Simulation summary

[r2SCAN+rVV10] single Zr adatom on freestanding graphene with a divacancy passivated by 4 H atoms, one per edge atom (remark: this method missed its lab check; a lower state that displaces an atom of the sheet isn't counted): maximum binding energy over all sites, relative to the free atom (positive = bound) = 3.49 eV, most favourable site energy per Zr atom relative to bulk Zr = 2.47 eV, ΔE_min (ref. adatom on pristine sheet) = -1.63 eV
[RPBE on r2SCAN+rVV10 geometries] individual K atom on a free-standing 1H-WS2 membrane with a hole of one W atom and the six S atoms bonded to it (remark: the same calculation in r2SCAN+rVV10 missed its lab check; the empty opening is metastable): maximum binding energy over all sites, relative to the free atom (positive = bound) = 2.96 eV, transition-state energy relative to the isolated atom, for passage through the sheet = -1.42 eV, ΔE_min (ref. adatom on pristine sheet) = -2.21 eV, energy at the top of the pass-through path measured from the adatom state on the pristine monolayer = -0.68 eV
[HSE06-D3(BJ) on r2SCAN+rVV10 geometries] one N atom on free-standing graphene with a six-atom hole (one ring) whose 6 rim atoms are replaced by N (remark: barely checked against measurements): atomic binding energy at the strongest binding site (free-atom reference, exothermic positive) = 1.85 eV, energy relative to ½ N2 (at its deepest site) = 3.02 eV, energy relative to an adatom on the pristine sheet (at its deepest site) = -1.44 eV
[PBEsol on rescaled r2SCAN geometries] Cu (Fm-3m), W-H pair (W on Cu's site and interstitial H), 108-site supercell, 3.23 Å apart, sharing 3 host neighbours, H beside 6 Cu (remark: not checked against measurements): binding energy Eb (positive values indicate an attractive interaction) = -0.137 eV